Computed values

According to PBEsol on r2SCAN geometries, La_i in a-Si:H ([H] = 10 at.%) (averaged over the lowest-energy site in each cell) (remark: not checked against measurements; a learned potential made the glass; this method may prefer other sites) has a charge-state transition level (3+/1+) referenced to the VBM of 0.01 eV.
At the r2SCAN+rVV10//rev-vdW-DF2 level, the reaction Ru(acac)3(g) + 3/2 Al(CH3)3(g) → Ru(s) + 3/2 Al(acac)(CH3)2(g) + 15/4 C2H4(g) + 3/2 CO2(g) (acac: acetylacetonate) (remark: this method missed its lab check, putting depositions too far uphill) shows an electronic reaction energy ΔEr of -0.83 eV, a Gibbs free energy change at 200 °C for gaseous reactants and products each at 1 bar of -4.02 eV, a Gibbs free energy change at 300 °C for gaseous reactants and products each at 1 bar of -4.63 eV and a Gibbs free energy change at 400 °C for gaseous reactants and products each at 1 bar of -5.23 eV.